We ran r²SCAN+rVV10 shifted to the HSE06 gap on NdIBr2 [C2/m] and found that its principal refractive index at 589 nm (axis inclined 27° to c) is 1.95, its refractive index at 589 nm in a direction 45° from the a axis is 2.01 and its refractive index n_b at 589 nm is 2.03. We ran r2SCAN on MgCu5In7 [Imm2] and found that its reflectivity at 450 nm is 78 %, its reflectivity at 550 nm is 79 %, its reflectivity at 633 nm is 81 % and its reflectivity at 650 nm is 81 %. When Na2BeGeSe4 [I-4] is calculated with HSE06, the calculated bandgap energy is 2.95 eV. We ran r²SCAN+U shifted to the HSE06 gap on ZnNiTiO(PO4)2 [Pnma] and found that its absorption threshold for vertical transitions at α = 1 μm⁻¹ is 4.89 eV, its calculated energy difference ΔE (absorption onset minus band gap) is 0.11 eV, its absorption threshold for vertical transitions at α = 10 μm⁻¹ is 5.36 eV, its α_dir(589 nm) is 0.00 per μm and its ideal solar cell efficiency for a 0.5 μm thick absorber with direct absorption only is 0.0 %. We ran r2SCAN on YMgAl [Imma] and found that its zz component of the Al electric-field-gradient tensor in its principal axis system is 1.44 ×10²¹ V/m², its EFG asymmetry parameter η at the Al site is 0.02, its modulus of the aluminum nuclear quadrupole coupling e²Qq/h is 5.12 MHz and its frequency of the uppermost Al NQR line is 1.54 MHz. We ran r2SCAN on Hf2PdPt [Pmn21] and found that its D(E_F) with spin-orbit interaction is 0.57 per eV per atom. When Ce7IrBr12 [R-3] is calculated with r²SCAN+U, the magnetic moment per atom is 0.20 μB per atom. When La2Rh4CuSn3 [P-4m2] is calculated with r2SCAN, the number of electrons in occupied 3d states per Cu atom is 9.7, the band center ε_3d − E_F of occupied Cu states is -2.59 eV, the number of electrons in occupied 5s states per Sn atom is 1.3, the band center ε_5s − E_F of occupied Sn states is -7.99 eV, the number of electrons in occupied 5p states per Sn atom is 2.6 and the band center ε_5p − E_F of occupied Sn states is -3.10 eV.